When Ca substituting for Ba in tetragonal BaO2 (I4/mmm) (1 in 8) is calculated with r2SCAN+D3(BJ) (remark: doubtful: it includes the strain energy of another functional's geometry), the substitutional energy is 0.44 eV. We ran SCAN on the Ga(Pb) defect in cubic PbNbO3 (lead niobium oxide) (Pm-3m) (1 in 8) (remark: doubtful: it includes the strain energy of another functional's geometry) and found that its substitutional energy is -0.58 eV. When the Cd(Al) defect (6-fold site) in delta-Pd2Al3 (1 in 18) is calculated with r2SCAN, the substitutional energy is 1.36 eV. When the Sb(Te) defect (site 3 of 4) in 1T'-MoTe2 (1 in 16) is calculated with r2SCAN (remark: doubtful: it includes the strain energy of another functional's geometry), the substitutional energy is 0.81 eV.